Calculated properties

- GaN, vacancy–Sn defect pair (V_N–Sn_Ga), net spin 0 μB at charge +2 and 1 μB at charge +1: r2SCAN (remark: such values missed their lab check) reorganisation energy λ for q = +2, starting at the q = +1 equilibrium geometry 0.69 eV, dimensionless Huang–Rhys coupling constant S for the defect relaxing in charge state +2 from its charge +1 geometry 26, effective vibrational energy ħΩ of the charge +2 state along the +2/+1 configuration coordinate 23 meV, effective vibrational energy ħΩ of the charge +1 state along the +2/+1 configuration coordinate 23 meV, luminescence band width at 0 K for capture of a hole by the defect with charge +1 0.38 eV
- Si, Au interstitial (Au_i), net spin 1 μB at charge 0 and 0 μB at charge -1, in a metastable form at charge -1: HISS (remark: one charge is never the lowest (negative U); such values missed their lab check) reorganisation energy λ for q = 0, starting at the q = -1 equilibrium geometry 0.01 eV, dimensionless Huang–Rhys coupling constant S for the defect relaxing in charge state 0 from its charge -1 geometry 0.22, effective vibrational energy ħΩ of the charge 0 state along the 0/-1 configuration coordinate 36 meV, reorganisation energy λ for q = -1, starting at the q = 0 equilibrium geometry 0.01 eV, dimensionless Huang–Rhys coupling constant S for the defect relaxing in charge state -1 from its charge 0 geometry 0.22, effective vibrational energy ħΩ of the charge -1 state along the 0/-1 configuration coordinate 35 meV
- monoclinic HfO2, Au substituting for Hf (Au_Hf), net spin 0 μB at charge -1 and 1 μB at charge -2: HSE06 (remark: such values missed their lab check) reorganisation energy λ for q = -1, starting at the q = -2 equilibrium geometry 1.34 eV, dimensionless Huang–Rhys coupling constant S for the defect relaxing in charge state -1 from its charge -2 geometry 29, effective vibrational energy ħΩ of the charge -1 state along the -1/-2 configuration coordinate 41 meV, reorganisation energy λ for q = -2, starting at the q = -1 equilibrium geometry 1.39 eV, dimensionless Huang–Rhys coupling constant S for the defect relaxing in charge state -2 from its charge -1 geometry 33, effective vibrational energy ħΩ of the charge -2 state along the -1/-2 configuration coordinate 37 meV
- wurtzite AlN [P63mc], vacancy of N, net spin 0 μB at charge +3 and 1 μB at charge +2: DD-r2SCAN (remark: such values missed their lab check) reorganisation energy λ for q = +3, starting at the q = +2 equilibrium geometry 1.16 eV, dimensionless Huang–Rhys coupling constant S for the defect relaxing in charge state +3 from its charge +2 geometry 28, effective vibrational energy ħΩ of the charge +3 state along the +3/+2 configuration coordinate 37 meV, reorganisation energy λ for q = +2, starting at the q = +3 equilibrium geometry 1.27 eV, dimensionless Huang–Rhys coupling constant S for the defect relaxing in charge state +2 from its charge +3 geometry 28, effective vibrational energy ħΩ of the charge +2 state along the +3/+2 configuration coordinate 41 meV
- β-Si3N4, Pd substituting for Si (Pd_Si), net spin 1 μB at charge +1 and 2 μB at charge 0: HISS (remark: the spin is unsure; such values missed their lab check) reorganisation energy λ for q = +1, starting at the q = 0 equilibrium geometry 0.57 eV, dimensionless Huang–Rhys coupling constant S for the defect relaxing in charge state +1 from its charge 0 geometry 11, effective vibrational energy ħΩ of the charge +1 state along the +1/0 configuration coordinate 39 meV, reorganisation energy λ for q = 0, starting at the q = +1 equilibrium geometry 0.62 eV, dimensionless Huang–Rhys coupling constant S for the defect relaxing in charge state 0 from its charge +1 geometry 11, effective vibrational energy ħΩ of the charge 0 state along the +1/0 configuration coordinate 42 meV
- alpha-quartz SiO2 [#154], Sc substituting for Si (Sc_Si), net spin 2 μB at charge +1 and 1 μB at charge 0, in a metastable form at charge +1: HISS (remark: the same atoms are lower as another defect; such values missed their lab check) reorganisation energy λ for q = +1, starting at the q = 0 equilibrium geometry 1.29 eV, dimensionless Huang–Rhys coupling constant S for the defect relaxing in charge state +1 from its charge 0 geometry 23, effective vibrational energy ħΩ of the charge +1 state along the +1/0 configuration coordinate 48 meV, reorganisation energy λ for q = 0, starting at the q = +1 equilibrium geometry 1.61 eV, dimensionless Huang–Rhys coupling constant S for the defect relaxing in charge state 0 from its charge +1 geometry 25, effective vibrational energy ħΩ of the charge 0 state along the +1/0 configuration coordinate 58 meV
- 4H-SiC [#186], N interstitial (N_i), net spin 1 μB at charge 0 and 0 μB at charge -1, in a metastable form at charge 0: HSE06 (remark: such values missed their lab check) reorganisation energy λ for q = 0, starting at the q = -1 equilibrium geometry 1.09 eV, dimensionless Huang–Rhys coupling constant S for the defect relaxing in charge state 0 from its charge -1 geometry 23, effective vibrational energy ħΩ of the charge 0 state along the 0/-1 configuration coordinate 45 meV, reorganisation energy λ for q = -1, starting at the q = 0 equilibrium geometry 1.42 eV, dimensionless Huang–Rhys coupling constant S for the defect relaxing in charge state -1 from its charge 0 geometry 23, effective vibrational energy ħΩ of the charge -1 state along the 0/-1 configuration coordinate 60 meV
- InGaZnO4 [#10], vacancy–N defect pair (V_O–N_O), with its cations ordered, on the O site with 2 Ga + 2 Zn neighbours at a mean 2.03 Å and the O site with 3 In + 1 Zn neighbours at a mean 2.12 Å, net spin 0 μB at charge +3 and 1 μB at charge +2: DD-r2SCAN (remark: one charge is never the lowest (negative U); a lower electronic state was found; the pair isn't bound at some charges; such values missed their lab check) reorganisation energy λ for q = +3, starting at the q = +2 equilibrium geometry 2.13 eV